Computed values

| crystal | space group | system | method | remark | substitution energy [eV] |
|---|---|---|---|---|---|
| Sc$_{3}$In$_{2}$GaN$_{6}$ | P$\bar{3}$m1, No. 164 | O$_\text{N}$ (next to 3 Ga and 3 In), on 1 of 18 sublattice sites | SevenNet-l3i5+D3(BJ) (machine-learned potential) | - | -2.80 |
| Ga$_{3}$AlAs$_{4}$ | P2$_{1}$, No. 4 | Ge$_\text{Ga}$ (site 3 of 3), on 1 of 12 sublattice sites | DFT-r2SCAN | - | 1.21 |
| ZrNbSi$_{2}$As$_{2}$ | P4mm, No. 99 | Hf$_\text{Zr}$, on 1 of 4 sublattice sites | PET-MAD-S 1.6 (machine-learned potential) | - | 0.24 |
| inverse Heusler Mn$_{2}$CoGa | - | Rh$_\text{Co}$, on 1 of 8 sublattice sites | PET-OMat-S (machine-learned potential) | - | -0.40 |
| Pt$_{2}$B | P6$_{3}$/mmc, No. 194 | Ru$_\text{Pt}$, on 1 of 16 sublattice sites | DFT (LDA) | doubtful: it includes the strain energy of another functional's geometry | 0.35 |
| NbAu2 | P6/mmm | Ge substituting for Nb, 1 in 9 | DFT-HSE06 | doubtful | 1.62 |
| WMoSi4C6 | P3m1 | Bi substituting for Si (site 1 of 4), 1 in 16 | r²SCAN+SOC | doubtful: it includes the strain energy of another functional's geometry | 5.16 |
| Hf$_{3}$N$_{4}$ | C2/m, No. 12 | Lu$_\text{Hf}$ (site 2 of 2), on 1 of 12 sublattice sites | MACE-MPA-0+D3(BJ) (machine-learned potential) | - | 1.26 |
| Ni$_{3}$InSn$_{2}$ | P6/mmm, No. 191 | Pb$_\text{In}$, on 1 of 6 sublattice sites | BEEF-vdW | - | 0.73 |
| Ga$_{3}$Al$_{2}$P$_{3}$Sb$_{2}$ | R3m, No. 160 | S$_\text{Sb}$ (next to 4 Ga), on 1 of 8 sublattice sites | MS-PBEl | doubtful: it includes the strain energy of another functional's geometry | -0.13 |
| Hf$_{3}$FeN | Cmcm, No. 63 | Al$_\text{Fe}$, on 1 of 6 sublattice sites | DFT-r2SCAN | - | -0.43 |
| VW$_{4}$CN$_{4}$ | P3m1, No. 156 | P$_\text{N}$ (site 4 of 4), on 1 of 16 sublattice sites | DFT-PBEsol | - | 1.51 |
| Ti$_{4}$N$_{2}$PSb | P$\bar{6}$m2, No. 187 | Se$_\text{P}$, on 1 of 4 sublattice sites | SevenNet-l3i5 (machine-learned potential) | doubtful: it relaxed to a cell whose proportions differ from the given one's by over 8% | 0.11 |
| post-perovskite MgGeO$_{3}$ | Cmcm, No. 63 | Ti$_\text{Mg}$, on 1 of 6 sublattice sites | DFT-HSE06 | doubtful: it includes the strain energy of another functional's geometry | 1.36 |
| Pt$_{2}$In$_{3}$ | P$\bar{3}$m1, No. 164 | Mo$_\text{In}$ (6-fold site), on 1 of 18 sublattice sites | r²SCAN+D3(BJ) | doubtful: it includes the strain energy of another functional's geometry | 2.41 |
| CdHg$_{3}$SeTe$_{3}$ | Amm2, No. 38 | In$_\text{Hg}$ (next to 1 Se and 3 Te), on 1 of 12 sublattice sites | vdW-DF2 | doubtful: it includes the strain energy of another functional's geometry | -0.52 |